DD-PBE0 on HSE06 geometries predicts that the niobium–vacancy complex (Nb$_{\mathrm{Zr}}$–V$_{\mathrm{O}}$) in monoclinic zirconium oxide (charge -2, spin 1/2, on the O site with 4 Zr at a mean 2.21 Å, about C1 symmetry, nucleus: Zr with 7 O at 2.05 to 2.28 Å, 3.47 Å from the atom with the most spin) (remark: not checked against measurements) has a quadrupole interaction constant eQV_zz/h for zirconium-91 of -17.5 MHz.

PBEsol on HSE06 geometries predicts that the lanthanum–hydrogen complex (La$_{\mathrm{Hf}}$–H$_{\mathrm{i}}$) in HfZrO$_4$ (HZO) (Pc, #7) (polar orthorhombic phase, Hf and Zr in alternate (001) planes, charge -1, spin 1/2, about C1 symmetry, nucleus: Zr with 7 O at 2.03 to 2.30 Å, 3.53 Å from the atom with the most spin) (remark: not checked against measurements; this charge is never the stable one; the sign means little, as η is near 1) has a quadrupole interaction constant eQV_zz/h for zirconium-91 of 21.6 MHz.

DD-PBE0 on HSE06 geometries predicts that the zirconium–vacancy complex (Zr$_{\mathrm{Hf}}$–V$_{\mathrm{O}}$) in ferroelectric orthorhombic hafnium dioxide (charge +1, spin 1/2, on the O site with 3 Hf at a mean 2.10 Å, about C1 symmetry, nucleus: Zr with 6 O at 2.11 to 2.21 Å, part of the defect and with the most spin) (remark: the electron may be partly the host's own) has a quadrupole interaction constant eQV_zz/h for zirconium-91 of -57.1 MHz and a ∫(ρ↑ − ρ↓) dV over the atom's Voronoi cell of 0.279 electrons.

PBEsol on HSE06 geometries gives a vacancy of Zr in ZrSiO4 (I41/amd) (charge -1, spin 1/2, about C1 symmetry, nucleus: Zr with 8 O at 1.98 to 2.38 Å, 2.38 Å from the atom with the most spin) (remark: this charge is never the stable one; the state is in doubt) a quadrupole interaction constant eQV_zz/h for zirconium-91 of -43.2 MHz and a ∫(ρ↑ − ρ↓) dV over the atom's Voronoi cell of -0.009 electrons.